Simulation summary

## L12 PdPt₃(111), slab thickness = 6.9 Å
PET-OMat-S (machine-learned potential) results
surface energy: 1.50 J/m2

## rock-salt LaTe (space group Fm-3m), (001) surface, 9.7 Å film
DFT-PBE results
surface energy: 0.36 J/m2

## CdPb₃S₄(112̄0) (space group R3̄m, no. 166), slab thickness = 8.3 Å
PET-OMat-S (machine-learned potential) results
surface energy: 0.19 J/m2

## Au9HgSn2 (space group C2), (100) surface, 8.8 Å film
PET-MAD-S 1.6 (machine-learned potential) results
surface energy: 0.54 J/m2

## stishovite (silicon dioxide) (space group P4₂/mnm, no. 136), (001) slab, slab thickness = 4.0 Å
DFT-r2SCAN results
surface energy: 3.26 J/m2
expt.: SiO2 (phase not stated): mean surface energy 0.307 J/m² (silica)

## Ge₂NiPd(100) (space group Pmn2₁, no. 31), slab thickness = 7.0 Å
PET-OMat-S (machine-learned potential) results
surface energy: 1.10 J/m2

## In₃P₂Sb(010) (space group Imm2, no. 44), slab thickness = 6.5 Å
DFT-PBEsol results
surface energy: 0.69 J/m2

## β-gallium(III) oxide(100), slab thickness = 18.2 Å
SevenNet-l3i5 (machine-learned potential) results
surface energy: 0.44 J/m2

## Mg2SSe (space group P4/mmm), (110) surface, 5.3 Å film
DFT-PBEsol results
surface energy: 0.37 J/m2

## L12 Pt₃Zn(111), slab thickness = 4.5 Å
DFT-r2SCAN results
remark: doubtful: it includes the strain energy of another functional's geometry
surface energy: 1.60 J/m2

## Cu₃KS₂(100) (space group C2/m, no. 12), slab thickness = 19.8 Å
DFT-r2SCAN results
remark: doubtful: it includes the strain energy of another functional's geometry
surface energy: 0.50 J/m2

## hafnium titanate (HfTiO₄) (space group C2/m, no. 12), (001) slab, slab thickness = 19.6 Å
DFT-PBE results
surface energy: 0.46 J/m2

## TaW₃(010) (space group Cmmm, no. 65), slab thickness = 9.0 Å
rev-vdW-DF2 results
remark: doubtful: it includes the strain energy of another functional's geometry
surface energy: 3.39 J/m2

## chalcopyrite CuGaSe2 (space group I-42d), (110) surface, 7.9 Å film
DFT-PBE results
remark: doubtful: it includes the strain energy of another functional's geometry
surface energy: 0.31 J/m2

## As₂BaCoFe(100) (space group I4̄m2, no. 119), slab thickness = 5.8 Å
CHGNet 0.3.0 (machine-learned potential) results
surface energy: 0.62 J/m2

## O₄TiV(100) (space group I4̄m2, no. 119), slab thickness = 3.8 Å
PET-OMat-S (machine-learned potential) results
surface energy: 0.42 J/m2